Computed values

| formula | space group | functional | result |
|---|---|---|---|
| hexagonal B6TaV2 | P6/mmm | r²SCAN | bare intraband plasma frequency ħω_p 5.94 eV; smallest eigenvalue of the unscreened plasma frequency tensor 5.47 eV; energy of the lowest-lying plasmon 11.68 eV; −Re(ε)/Im(ε) at a wavelength of 633 nm 0.49; solar absorptance of an opaque sample 34 %; T_lum (film thickness 10 nm) 30 % |
| CaZrCu2 | P4/mmm | r²SCAN | bare intraband plasma frequency ħω_p 3.88 eV; smallest eigenvalue of the unscreened plasma frequency tensor 2.09 eV; energy of the lowest-lying plasmon 12.41 eV; −Re(ε)/Im(ε) at a wavelength of 633 nm 0.09; solar absorptance of an opaque sample 45 %; T_lum (film thickness 10 nm) 37 % |
| tetragonal AgAu9Pt2 | P4/mmm | r²SCAN | bare intraband plasma frequency ħω_p 6.50 eV; smallest eigenvalue of the unscreened plasma frequency tensor 6.43 eV; energy of the lowest-lying plasmon 23.45 eV; −Re(ε)/Im(ε) at a wavelength of 633 nm 0.56; solar absorptance of an opaque sample 30 %; T_lum (film thickness 10 nm) 30 % |
| tetragonal Ga6Sr | P4/mmm | r²SCAN | bare intraband plasma frequency ħω_p 5.19 eV; smallest eigenvalue of the unscreened plasma frequency tensor 3.03 eV; energy of the lowest-lying plasmon 13.24 eV; −Re(ε)/Im(ε) at a wavelength of 633 nm 0.12; solar absorptance of an opaque sample 37 %; T_lum (film thickness 10 nm) 17 % |
| cubic In2Ni6Sc3 | Im-3m | r²SCAN | bare intraband plasma frequency ħω_p 2.20 eV; energy of the lowest-lying plasmon 13.37 eV; −Re(ε)/Im(ε) at a wavelength of 633 nm 0.44; solar absorptance of an opaque sample 37 %; T_lum (film thickness 10 nm) 23 %; mean interband ε″ (800–2500 nm) 48 |
| Ca3YB24 | Cmmm | r²SCAN | bare intraband plasma frequency ħω_p 3.13 eV; smallest eigenvalue of the unscreened plasma frequency tensor 2.43 eV; energy of the lowest-lying plasmon 1.16 eV; interband transition threshold 2.28 eV; width of the transparent window on the high-energy side of the plasmon 1.12 eV; solar absorptance of an opaque sample 68 % |
| tetragonal Au5MgSc4 | P4/mmm | r²SCAN | bare intraband plasma frequency ħω_p 5.22 eV; smallest eigenvalue of the unscreened plasma frequency tensor 4.81 eV; energy of the lowest-lying plasmon 11.83 eV; −Re(ε)/Im(ε) at a wavelength of 633 nm 0.64; solar absorptance of an opaque sample 37 %; T_lum (film thickness 10 nm) 49 % |
| Ba2Sc2Sb2As | I4/mmm | r²SCAN+rVV10 | bare intraband plasma frequency ħω_p 1.94 eV; smallest eigenvalue of the unscreened plasma frequency tensor 1.20 eV; energy of the lowest-lying plasmon 10.43 eV; solar absorptance of an opaque sample 63 %; T_lum (film thickness 10 nm) 37 %; spectral width of the indefinite-permittivity range 0.00 eV |
| tetragonal Al3SrZn | I4mm | r²SCAN | bare intraband plasma frequency ħω_p 4.59 eV; smallest eigenvalue of the unscreened plasma frequency tensor 2.44 eV; energy of the lowest-lying plasmon 12.74 eV; solar absorptance of an opaque sample 41 %; T_lum (film thickness 10 nm) 17 %; spectral width of the indefinite-permittivity range 0.00 eV |
| monoclinic Au7Ba2Ga2 | C2/m | r²SCAN | bare intraband plasma frequency ħω_p 3.61 eV; smallest eigenvalue of the unscreened plasma frequency tensor 2.76 eV; −Re(ε)/Im(ε) at a wavelength of 633 nm 0.15; solar absorptance of an opaque sample 43 %; T_lum (film thickness 10 nm) 32 %; spectral width of the indefinite-permittivity range 0.00 eV |
| trigonal Ir2Mg6Rh | P-3m1 | r²SCAN | bare intraband plasma frequency ħω_p 4.84 eV; smallest eigenvalue of the unscreened plasma frequency tensor 4.15 eV; energy of the lowest-lying plasmon 14.45 eV; −Re(ε)/Im(ε) at a wavelength of 633 nm 0.33; solar absorptance of an opaque sample 39 %; T_lum (film thickness 10 nm) 29 % |
| orthorhombic Ni2PtSi | Fmmm | r²SCAN | bare intraband plasma frequency ħω_p 1.86 eV; smallest eigenvalue of the unscreened plasma frequency tensor 1.63 eV; energy of the lowest-lying plasmon 19.39 eV; −Re(ε)/Im(ε) at a wavelength of 633 nm 0.16; solar absorptance of an opaque sample 39 %; T_lum (film thickness 10 nm) 18 % |
| tetragonal AlAu2Pt | P4mm | r²SCAN | bare intraband plasma frequency ħω_p 7.01 eV; smallest eigenvalue of the unscreened plasma frequency tensor 6.57 eV; −Re(ε)/Im(ε) at a wavelength of 633 nm 1.4; solar absorptance of an opaque sample 27 %; T_lum (film thickness 10 nm) 38 %; spectral width of the indefinite-permittivity range 0.00 eV |
| tetragonal ZnZr2 | I4/mcm | r²SCAN | bare intraband plasma frequency ħω_p 2.92 eV; smallest eigenvalue of the unscreened plasma frequency tensor 2.79 eV; energy of the lowest-lying plasmon 16.16 eV; −Re(ε)/Im(ε) at a wavelength of 633 nm 0.33; solar absorptance of an opaque sample 37 %; T_lum (film thickness 10 nm) 20 % |
| Sr2PtAu | Amm2 | r²SCAN | bare intraband plasma frequency ħω_p 4.13 eV; smallest eigenvalue of the unscreened plasma frequency tensor 3.21 eV; energy of the lowest-lying plasmon 1.17 eV; width of the transparent window on the high-energy side of the plasmon 0.00 eV; solar absorptance of an opaque sample 54 %; T_lum (film thickness 10 nm) 35 % |
| hexagonal Zn3Zr | P63/mmc | r²SCAN | bare intraband plasma frequency ħω_p 4.22 eV; smallest eigenvalue of the unscreened plasma frequency tensor 4.02 eV; energy of the lowest-lying plasmon 14.92 eV; −Re(ε)/Im(ε) at a wavelength of 633 nm 0.03; solar absorptance of an opaque sample 44 %; T_lum (film thickness 10 nm) 28 % |
| tetragonal BiLaPd2Sb | P4/nmm | r²SCAN | bare intraband plasma frequency ħω_p 3.69 eV; smallest eigenvalue of the unscreened plasma frequency tensor 3.21 eV; energy of the lowest-lying plasmon 11.79 eV; solar absorptance of an opaque sample 45 %; T_lum (film thickness 10 nm) 30 %; spectral width of the indefinite-permittivity range 0.00 eV |
| Sc4Ir2PtZn | R-3m | r²SCAN | bare intraband plasma frequency ħω_p 4.12 eV; smallest eigenvalue of the unscreened plasma frequency tensor 3.89 eV; energy of the lowest-lying plasmon 13.29 eV; −Re(ε)/Im(ε) at a wavelength of 633 nm 0.38; solar absorptance of an opaque sample 40 %; T_lum (film thickness 10 nm) 43 % |
| rhombohedral C2La4S | R-3m | r²SCAN+rVV10 | bare intraband plasma frequency ħω_p 2.71 eV; smallest eigenvalue of the unscreened plasma frequency tensor 1.43 eV; energy of the lowest-lying plasmon 11.23 eV; solar absorptance of an opaque sample 60 %; T_lum (film thickness 10 nm) 34 %; spectral width of the indefinite-permittivity range 0.00 eV |
| tetragonal In2KPb2Rb | P4mm | r²SCAN | bare intraband plasma frequency ħω_p 3.35 eV; smallest eigenvalue of the unscreened plasma frequency tensor 0.77 eV; energy of the lowest-lying plasmon 9.33 eV; solar absorptance of an opaque sample 51 %; T_lum (film thickness 10 nm) 33 %; spectral width of the indefinite-permittivity range 0.51 eV |
| tetragonal As4AuLa2Ni3 | P-4m2 | r²SCAN | bare intraband plasma frequency ħω_p 3.28 eV; smallest eigenvalue of the unscreened plasma frequency tensor 2.79 eV; energy of the lowest-lying plasmon 15.77 eV; solar absorptance of an opaque sample 48 %; T_lum (film thickness 10 nm) 30 %; spectral width of the indefinite-permittivity range 0.00 eV |
| tetragonal MgRu3Y4 | P4/mmm | r²SCAN | bare intraband plasma frequency ħω_p 4.02 eV; smallest eigenvalue of the unscreened plasma frequency tensor 3.67 eV; energy of the lowest-lying plasmon 11.23 eV; −Re(ε)/Im(ε) at a wavelength of 633 nm 0.14; solar absorptance of an opaque sample 43 %; T_lum (film thickness 10 nm) 32 % |
| Ba2Pt3CuSn4 | P-4m2 | r²SCAN | bare intraband plasma frequency ħω_p 4.20 eV; smallest eigenvalue of the unscreened plasma frequency tensor 3.33 eV; energy of the lowest-lying plasmon 11.73 eV; −Re(ε)/Im(ε) at a wavelength of 633 nm 0.52; solar absorptance of an opaque sample 40 %; T_lum (film thickness 10 nm) 35 % |
| orthorhombic Ca3Ni6Sn5 | Immm | r²SCAN | bare intraband plasma frequency ħω_p 3.63 eV; smallest eigenvalue of the unscreened plasma frequency tensor 2.91 eV; energy of the lowest-lying plasmon 13.65 eV; −Re(ε)/Im(ε) at a wavelength of 633 nm 0.22; solar absorptance of an opaque sample 41 %; T_lum (film thickness 10 nm) 35 % |